Calculated properties

## amorphous InGaZnO4 of low density (4.75 g/cm³), O atom (bonded to 2 In and 1 Zn; 3.76 Å from the defect) at an O vacancy holding two H (charge 0; as two H on metals; the missing O was bonded to 2 In, 1 Ga and 1 Zn; nearest metals In at 2.0 Å, Ga at 2.3 Å, In at 2.5 Å, Zn at 2.5 Å and Zn at 3.4 Å)
r2SCAN results
remark: such values missed their lab check; a learned potential made the glass
¹⁷O quadrupole coupling constant (C_Q): 4.91 MHz
EFG asymmetry parameter η: 0.72

## amorphous indium gallium zinc oxide with an atomic ratio of In:Ga:Zn = 1:1:2, O atom (bonded to 2 Ga and 1 Zn; 2.86 Å from the defect) at interstitial H (charge -1; as H on metal; nearest metals Ga at 1.6 Å, Ga at 2.4 Å, In at 2.4 Å, Zn at 2.5 Å and Zn at 3.2 Å)
r2SCAN results
remark: such values missed their lab check; a learned potential made the glass; usually not the lowest form at this charge
¹⁷O quadrupole coupling constant (C_Q): 4.08 MHz
EFG asymmetry parameter η: 0.88

## amorphous In-Ga-Zn oxide (In:Ga:Zn = 2:1:1), O atom (bonded to 2 In and 1 Ga; 2.95 Å from the defect) at interstitial H (charge -1; as H on metal; nearest metals Zn at 1.6 Å, In at 1.8 Å, In at 3.2 Å, In at 3.4 Å and Ga at 3.5 Å)
HSE06 on r2SCAN geometries results
remark: such values missed their lab check; a learned potential made the glass; usually not the lowest form at this charge; includes a lasting rearrangement of the glass
¹⁷O quadrupole coupling constant (C_Q): 6.01 MHz

## amorphous In-Ga oxide (In:Ga = 3:1), O atom (bonded to 4 In at 2.10 to 2.45 Å), defect-free, quenched sample 2
r2SCAN results
remark: such values missed their lab check; a learned potential made the glass
¹⁷O quadrupole coupling constant (C_Q): 4.41 MHz
EFG asymmetry parameter η: 0.38

## amorphous In-Ga-Zn oxide (In:Ga:Zn = 3:1:1), O atom (bonded to 2 In, 1 Ga and 1 Zn; 2.90 Å from the defect) at an O vacancy (charge +2; the missing O was bonded to 2 In, 1 Ga and 1 Zn; nearest metals Zn at 2.1 Å, In at 2.4 Å, Ga at 2.5 Å, In at 2.7 Å and Zn at 3.3 Å)
LAK on r2SCAN geometries results
remark: such values missed their lab check; a learned potential made the glass; includes a lasting rearrangement of the glass
¹⁷O quadrupole coupling constant (C_Q): 3.23 MHz

## amorphous indium gallium zinc oxide with an atomic ratio of In:Ga:Zn = 5:1:3, O atom (bonded to 4 In; 3.46 Å from the defect) at interstitial H (charge -1; as a hydroxyl; nearest metals Zn at 2.4 Å, Zn at 2.4 Å, In at 2.7 Å, In at 2.7 Å and Ga at 2.7 Å)
r2SCAN results
remark: such values missed their lab check; a learned potential made the glass; it may ionize in a larger cell; metals trap two of the electrons, and in HSE06 such forms are almost never as stable as charge +1
¹⁷O quadrupole coupling constant (C_Q): 2.81 MHz
EFG asymmetry parameter η: 0.72

## amorphous Ga-Zn oxide (Ga:Zn = 1:1), O atom (bonded to 2 Ga and 1 Zn; to 2 Ga and 2 Zn without the defect; 3.59 Å from the defect) at interstitial H (charge -1; as a hydroxyl; nearest metals Ga at 2.4 Å, Zn at 2.4 Å, Ga at 2.7 Å, Ga at 2.8 Å and Ga at 2.8 Å)
HSE06 on r2SCAN geometries results
remark: such values missed their lab check; a learned potential made the glass; metals trap two of the electrons, and in HSE06 such forms are almost never as stable as charge +1; includes a lasting rearrangement of the glass
¹⁷O quadrupole coupling constant (C_Q): 3.24 MHz

## amorphous In-Ga-Zn oxide (In:Ga:Zn = 1:2:1), O atom (bonded to 1 In, 1 Ga and 1 Zn; 2.91 Å from the defect) at an O vacancy holding two H (charge +2; as one H on metal and a hydroxyl; the missing O was bonded to 1 Ga and 3 Zn; nearest metals Zn at 1.8 Å, Zn at 1.9 Å, Zn at 2.1 Å, Ga at 2.4 Å and In at 3.4 Å)
HSE06 on r2SCAN geometries results
remark: such values missed their lab check; a learned potential made the glass
¹⁷O quadrupole coupling constant (C_Q): 5.16 MHz

## amorphous InGaO_x (In/Ga = 1/1), O atom (bonded to 2 In and 2 Ga; 2.58 Å from the defect) at an O vacancy holding one H (charge +1; as H on metal; the missing O was bonded to 1 In and 3 Ga; nearest metals Ga at 1.8 Å, In at 2.0 Å, Ga at 2.5 Å, Ga at 2.7 Å and Ga at 3.0 Å)
r2SCAN results
remark: such values missed their lab check; a learned potential made the glass
¹⁷O quadrupole coupling constant (C_Q): -2.94 MHz
EFG asymmetry parameter η: 0.27

## amorphous In-Ga-Zn oxide (In:Ga:Zn = 1:1:4), O atom (bonded to 1 In and 3 Zn at 1.85 to 2.20 Å), defect-free, quenched sample 2
r2SCAN with semicore states results
remark: such values missed their lab check; a learned potential made the glass
¹⁷O quadrupole coupling constant (C_Q): 1.85 MHz

## amorphous indium gallium zinc oxide with an atomic ratio of In:Ga:Zn = 10:1:1, O atom (bonded to 3 In and 1 Zn at 2.11 to 2.24 Å), defect-free, quenched sample 1
r2SCAN with semicore states results
remark: such values missed their lab check; a learned potential made the glass
¹⁷O quadrupole coupling constant (C_Q): 3.48 MHz

## amorphous indium gallium zinc oxide with an atomic ratio of In:Ga:Zn = 2:1:2, O atom (bonded to 1 In and 3 Zn; 3.81 Å from the defect) at an O vacancy holding one H (charge -1; as H on metal; the missing O was bonded to 2 In and 2 Zn; nearest metals In at 2.2 Å, In at 2.2 Å, Zn at 2.5 Å, Zn at 2.9 Å and Zn at 3.0 Å)
HSE06 on r2SCAN geometries results
remark: such values missed their lab check; a learned potential made the glass; it may ionize in a larger cell; metals trap two of the electrons, and in HSE06 such forms are almost never as stable as charge +1; includes a lasting rearrangement of the glass
¹⁷O quadrupole coupling constant (C_Q): 1.35 MHz

## amorphous InZnO_x (In/Zn = 5/1), O atom (bonded to 3 In and 1 Zn at 2.05 to 2.30 Å), defect-free, quenched sample 1
r2SCAN results
remark: such values missed their lab check; a learned potential made the glass
¹⁷O quadrupole coupling constant (C_Q): 2.91 MHz
EFG asymmetry parameter η: 0.45

## amorphous InZnO_x (In/Zn = 1/1), O atom (bonded to 3 In and 1 Zn; 2.73 Å from the defect) at an O vacancy (charge 0; the missing O was bonded to 3 In; nearest metals In at 1.8 Å, In at 1.9 Å, In at 2.7 Å, Zn at 3.0 Å and Zn at 3.3 Å)
LAK on r2SCAN geometries results
remark: such values missed their lab check; a learned potential made the glass; the sign means little, as η is near 1
¹⁷O quadrupole coupling constant (C_Q): 1.95 MHz

## amorphous indium gallium zinc oxide with an atomic ratio of In:Ga:Zn = 5:1:6, O atom (bonded to 2 In and 2 Zn; 3.57 Å from the defect) at interstitial H (charge +1; as a hydroxyl; nearest metals In at 2.5 Å, In at 2.7 Å, In at 2.7 Å, Zn at 2.8 Å and Zn at 3.0 Å)
r2SCAN results
remark: such values missed their lab check; a learned potential made the glass; the sign means little, as η is near 1
¹⁷O quadrupole coupling constant (C_Q): 2.72 MHz
EFG asymmetry parameter η: 0.96

## amorphous indium gallium zinc oxide with an atomic ratio of In:Ga:Zn = 1:4:1, O atom (bonded to 1 In, 1 Ga and 1 Zn at 1.88 to 2.13 Å), defect-free, quenched sample 2
LAK on r2SCAN geometries results
remark: such values missed their lab check; a learned potential made the glass
¹⁷O quadrupole coupling constant (C_Q): 2.34 MHz

## amorphous indium gallium zinc oxide with an atomic ratio of In:Ga:Zn = 2:2:1, O atom (bonded to 1 In, 1 Ga and 2 Zn; 3.49 Å from the defect) at interstitial H (charge +1; as a hydroxyl; nearest metals Zn at 2.3 Å, Zn at 2.5 Å, In at 2.7 Å, Ga at 2.9 Å and Ga at 3.0 Å)
r2SCAN results
remark: such values missed their lab check; a learned potential made the glass; includes a lasting rearrangement of the glass
¹⁷O quadrupole coupling constant (C_Q): -2.35 MHz
EFG asymmetry parameter η: 0.35

## amorphous In-Ga-Zn oxide (In:Ga:Zn = 2:1:3), O atom (bonded to 2 In and 2 Zn; 2.44 Å from the defect) at an O vacancy holding one H (charge +1; as H on metal; the missing O was bonded to 2 In and 2 Zn; nearest metals In at 1.9 Å, Zn at 1.9 Å, In at 2.4 Å, Zn at 2.4 Å and Zn at 3.7 Å)
r2SCAN results
remark: such values missed their lab check; a learned potential made the glass
¹⁷O quadrupole coupling constant (C_Q): 2.44 MHz
EFG asymmetry parameter η: 0.46

## amorphous indium gallium zinc oxide with an atomic ratio of In:Ga:Zn = 1:3:2, O atom (bonded to 3 Ga; 3.08 Å from the defect) at an O vacancy (charge 0; the missing O was bonded to 1 In, 1 Ga and 1 Zn; nearest metals Zn at 1.7 Å, In at 2.0 Å, Ga at 2.6 Å, Zn at 3.2 Å and Ga at 3.6 Å)
HSE06 on r2SCAN geometries results
remark: such values missed their lab check; a learned potential made the glass
¹⁷O quadrupole coupling constant (C_Q): 5.73 MHz

## amorphous indium gallium zinc oxide with an atomic ratio of In:Ga:Zn = 2:3:1, O atom (bonded to 1 In and 2 Ga; 3.33 Å from the defect) at interstitial H (charge -1; as H on metal; nearest metals Zn at 1.6 Å, Ga at 2.6 Å, Ga at 2.7 Å, Ga at 3.1 Å and Ga at 3.1 Å)
LAK on r2SCAN geometries results
remark: such values missed their lab check; a learned potential made the glass; usually not the lowest form at this charge
¹⁷O quadrupole coupling constant (C_Q): 4.34 MHz

## In2O3 in the amorphous state, O atom (bonded to 4 In; 2.22 Å from the defect) at interstitial H (charge -1; as a hydroxyl; nearest metals In at 2.5 Å, In at 2.5 Å, In at 2.6 Å, In at 2.8 Å and In at 2.8 Å)
HSE06 on r2SCAN geometries results
remark: such values missed their lab check; a learned potential made the glass; it may ionize in a larger cell; metals trap two of the electrons, and in HSE06 such forms are almost never as stable as charge +1; includes a lasting rearrangement of the glass; the sign means little, as η is near 1
¹⁷O quadrupole coupling constant (C_Q): 1.17 MHz

## amorphous Ga2O3, O atom (bonded to 3 Ga; 2.45 Å from the defect) at an O vacancy (charge 0; the missing O was bonded to 4 Ga; nearest metals Ga at 1.5 Å, Ga at 1.8 Å, Ga at 2.3 Å, Ga at 2.3 Å and Ga at 3.4 Å)
LAK on r2SCAN geometries results
remark: such values missed their lab check; a learned potential made the glass
¹⁷O quadrupole coupling constant (C_Q): 4.15 MHz